Computed values

We ran r²SCAN+U on Sr2CoPdO4 (strontium cobalt palladium oxide) in #139 and found that its ρ_calc is 6.11 g/cm³ and its decomposition energy ΔE_d (compound minus competing phases) is 31 meV atom⁻¹.
We ran r2SCAN meta-GGA on Y7Ge (yttrium germanide) in #12 and found that its ρ_calc is 4.60 g/cm³, its decomposition energy ΔE_d (compound minus competing phases) is 87 meV atom⁻¹, its E_coh per atom is 4.31 eV per atom and its density of states at the Fermi level is 0.60 per eV per atom.
When Mo4Co3Si5 (molybdenum cobalt silicide) in #38 is calculated with r2SCAN meta-GGA, the ρ_calc is 7.97 g/cm³, the decomposition energy ΔE_d (compound minus competing phases) is 53 meV atom⁻¹, the E_coh per atom is 5.39 eV per atom and the density of states at the Fermi level is 0.59 per eV per atom.
When ZnBeSe2 in Pna21 is calculated with r²SCAN+rVV10, the ρ_calc is 4.93 g/cm³, the decomposition energy ΔE_d (compound minus competing phases) is 12 meV atom⁻¹ and the E_coh per atom is 3.62 eV per atom.
We ran r2SCAN meta-GGA on BeAlBO4 in #62 and found that its ρ_calc is 3.58 g/cm³ and its E_coh per atom is 6.40 eV per atom.
We ran r2SCAN meta-GGA on Li8LuScTi4Te13 in #156 and found that its ρ_calc is 5.25 g/cm³, its decomposition energy ΔE_d (compound minus competing phases) is 48 meV atom⁻¹, its E_coh per atom is 3.66 eV per atom and its density of states at the Fermi level is 0.20 per eV per atom.
We ran r²SCAN+rVV10 on La2GeTe4 in #12 and found that its ρ_calc is 6.32 g/cm³, its decomposition energy ΔE_d (compound minus competing phases) is 84 meV atom⁻¹, its E_coh per atom is 4.54 eV per atom and its density of states at the Fermi level is 0.16 per eV per atom.
When ZrSe4 (zirconium selenide) in #11 is calculated with r²SCAN+rVV10, the ρ_calc is 5.34 g/cm³, the decomposition energy ΔE_d (compound minus competing phases) is 31 meV atom⁻¹ and the E_coh per atom is 4.32 eV per atom.
When BiInNbTe5 (bismuth indium niobium telluride) in #2 is calculated with r²SCAN+rVV10, the ρ_calc is 6.59 g/cm³, the decomposition energy ΔE_d (compound minus competing phases) is 29 meV atom⁻¹, the E_coh per atom is 3.45 eV per atom and the density of states at the Fermi level is 0.12 per eV per atom.
We ran r²SCAN+rVV10 on ScInSe3 (scandium indium selenide) in #22 and found that its ρ_calc is 5.29 g/cm³, its decomposition energy ΔE_d (compound minus competing phases) is 53 meV atom⁻¹ and its E_coh per atom is 4.27 eV per atom.
We ran r²SCAN+rVV10 on Zr2W3N6 in P63/mcm and found that its ρ_calc is 11.02 g/cm³, its E_coh per atom is 7.07 eV per atom and its density of states at the Fermi level is 0.236 per eV per atom.
We ran vdW-DF3-opt2 on AgSbTeS in #62 and found that its ρ_calc is 5.86 g/cm³ and its decomposition energy ΔE_d (compound minus competing phases) is 75 meV atom⁻¹.
We ran r2SCAN meta-GGA on La3ScGe3 (lanthanum scandium germanide) in #5 and found that its ρ_calc is 5.91 g/cm³, its decomposition energy ΔE_d (compound minus competing phases) is 85 meV atom⁻¹, its E_coh per atom is 4.81 eV per atom and its density of states at the Fermi level is 0.04 per eV per atom.
When CuFeF6 in R32 is calculated with r²SCAN+U, the ρ_calc is 4.08 g/cm³ and the decomposition energy ΔE_d (compound minus competing phases) is -1 meV atom⁻¹.
When MnGeS3 in #122 is calculated with r²SCAN+rVV10, the ρ_calc is 3.33 g/cm³, the decomposition energy ΔE_d (compound minus competing phases) is 25 meV atom⁻¹ and the E_coh per atom is 4.02 eV per atom.
We ran r2SCAN meta-GGA on Ga2RuO6 (gallium ruthenium oxide) in #60 and found that its ρ_calc is 6.20 g/cm³, its decomposition energy ΔE_d (compound minus competing phases) is 67 meV atom⁻¹, its E_coh per atom is 4.72 eV per atom and its density of states at the Fermi level is 0.11 per eV per atom.